First-principles data

Compound & Symmetry & System & experiment & Method & Calculated band gap [eV] \\
\hline
NiCu4 & I4/mmm, No. 139 & - & Cu0.8Ni0.2 (alloy): band gap 0 eV (metallic, no gap) & HSE06 & 0.00 \\
Mg6RhAg2 & P-3m1, No. 164 & - & - & HSE06 & 0.00 \\
HC2N3 & Cmc21 & (110) surface, 11.6 Å film & - & HSE06 & 4.47 \\
Pd8AuIn2 & Immm, No. 71 & (001) face, 12.0 Å film & - & HISS & 0.00 \\
Y2RuFe3 & P6_3/mmc, No. 194 & (10-10) face, 13.1 Å film & - & HSEsol & 0.00 \\
ordered ZnS0.4Se0.2Te0.4 & R3m, No. 160 & (11-20) face, 6.0 Å film & - & HSE06 & 2.99 \\
Na3Ba3PBi2 & P-62m, No. 189 & - & - & GW (G0W0@r2SCAN) & 1.15 \\
Cr2CoB2 & P4/mbm, No. 127 & (101) face, 9.1 Å film & - & r2SCAN+rVV10 & 0.00 \\